| compound | case | functional | remark | lowest unoccupied level of the slab (after the step, with any gaseous product gone, relative to vacuum) [eV] |
|---|---|---|---|---|
| Ge(111):H (1 H per top Ge) | etch step (*Ge)SiH2(OH) + H2O(g) → *GeH + SiH2(OH)2(g) (H2O breaking the last Si-Ge back bond), 1.25 nm² cell | r2SCAN+rVV10 | its k-points omit Γ, so the gap may be too wide | -3.20 |
| α-cristobalite SiO2(101) surface with 4.9 single silanol groups/nm² | reaction O-SnCl3* + NH3 → O-SnCl2(NH2)* + HCl (co-reactant's ligand exchange; following O-H* + SnCl4 → O-SnCl3* + HCl; the grafted Sn is bonded to one O of the surface), 1.63 nm² cell | HSE06-D3(BJ)//r2SCAN+rVV10 | - | -2.89 |